DFT results

| Formula | Space group | Case | Functional | Remark | Result |
|---|---|---|---|---|---|
| FeAsO4 | I41md | - | r2SCAN+U | - | largest altermagnetic splitting 0.69 eV; mean altermagnetic splitting 0.140 eV; lead of the best altermagnetic order over the best other 7.9 meV per magnetic atom |
| beryllium nitride | Cmc2$_1$ | - | r²SCAN | - | bulk modulus 98 GPa |
| GdPaO4 | R-3m | transition: Néel | HSE06 fit to orders | - | Curie-Weiss temperature by the fit to orders in HSE06 -4 K |
| CsRbKAuPb3Sn | Pmn21 | (100) surface | r2SCAN+rVV10 | - | surface energy 0.34 J/m² |
| FO$_3$SrV | P2$_1$/c | - | r²SCAN | - | calculated band gap 2.91 eV |
| GeSeTe | Pbcn | - | r2SCAN+rVV10 | - | volume 30.7 Å³ per atom |
| zinc tin antimonide (ZnSn$_3$Sb$_2$) | Pmma | - | r2SCAN+rVV10 | - | formation energy -0.04 eV per atom |
| dysprosium scandium germanide (Dy$_2$ScGe$_2$) | P4/mbm | compare: mixture | LDA | 4f moments left out | largest moment on an atom in LDA 0.00 μB |